DFT-PBEsol predicts that monoclinic Cu2Ba2STe2 (C2/m) (remark: doubtful) has a static dielectric constant κ of 17.6.
DFT-PBEsol predicts that monoclinic CuYS2 (P2/m) (remark: doubtful) has a static dielectric constant κ of 15.5.